formula, system, theory, remark, net Mo deposition per ALD cycle at 100 °C [atoms/nm²], net Si deposition per ALD cycle at 100 °C [atoms/nm²], net Mo deposition per ALD cycle at 200 °C [atoms/nm²], net Si deposition per ALD cycle at 200 °C [atoms/nm²], net Mo deposition per ALD cycle at 300 °C [atoms/nm²], net Si deposition per ALD cycle at 300 °C [atoms/nm²]
"thermal ALD of MoSi2 on Mo/Si-terminated tetragonal MoSi2(110) from MoH2Cp2, then SiH4, then H2", "doses: 10 Pa for 2 s then 100 Pa for 10 s then 100 Pa for 10 s, with 5 s purges", a mean-field microkinetic model on rev-vdW-DF2 (worse than guessing on published processes), "this model missed its lab check; the precursor already loosens a ligand as it lands; the model has no sink for the precursor's carbon, so any that stays limits growth; no growth of MoSi2, with solid SiC favoured; that may be false, as this functional puts deposition too far uphill", 0.00, 0.00, 0.00, 0.00, 0.00, 0.00